Simulation summary

At the r2SCAN level, SrCuAu₄In₂ (space group R3̄m) shows a hyperbolic bandwidth of 0.07 eV and a mean ε2 over 800–2500 nm (interband only, no Drude term) of 27.
According to r2SCAN, Nb4Rh (space group R-3m) has a hyperbolic bandwidth of 0.00 eV and a mean ε2 over 800–2500 nm (interband only, no Drude term) of 70.
At the r2SCAN level, Sc₂MgAl (space group P4/mmm) shows a hyperbolic bandwidth of 0.00 eV and a mean ε2 over 800–2500 nm (interband only, no Drude term) of 17.
At the r2SCAN level, LaMg₄Ag₂ (space group Cmmm) shows a hyperbolic bandwidth of 0.00 eV and a mean ε2 over 800–2500 nm (interband only, no Drude term) of 34.